Computed values

Calculations on HfZr2 (space group P6/mmm) with HSE03 yield a density of states within about 0.2 eV of the Fermi level of 0.568 states/eV per atom and a mean Fermi velocity of 3.545 10⁵ m/s. With PET-OMat-S (machine-learned potential), we obtain for TaIr (space group P4/mmm) a shear modulus (Hill average) of 99.83 GPa, a Young's modulus (Hill average) of 265.6 GPa, an elastic constant C11 of 408.1 GPa, an elastic constant C12 of 171.7 GPa, an elastic constant C13 of 187.6 GPa and an elastic constant C33 of 441.2 GPa. Calculations on Al₂SnFe₃ (space group P4/mmm, no. 123) with r2SCAN (remark: doubtful: it relaxed to a cell whose proportions differ from the given one's by over 8%) yield a computed band gap of 0.00 eV. With vdW-DF-cx, we obtain for SnAuSb (space group P3m1, no. 156) a lowest optical phonon at the zone centre (negative if imaginary) of 96.81 cm⁻¹. Calculations on Al₅W (space group R32, no. 155) with HISS yield a lowest optical phonon at the zone centre (negative if imaginary) of 164.8 cm⁻¹. Calculations on TaSrNO₂ (space group Ima2, no. 46) with r2SCAN yield a lattice constant a of 5.714 Å, a lattice constant b of 5.743 Å, a lattice constant c of 7.978 Å, a density of 7.981 g/cm³ and a mean distance to the nearest neighbour of 2.122 Å. With PET-OMAD-S+D3(BJ) (machine-learned potential), we obtain for HgAg₂GeSe₃Te (space group Cm, no. 8) a volume of 25.5 Å³ per atom. With PBEsol, we obtain for Al₂GaYN₄ (space group P-42m, no. 111) (remark: without LO-TO splitting) a top optical phonon of 694 cm⁻¹.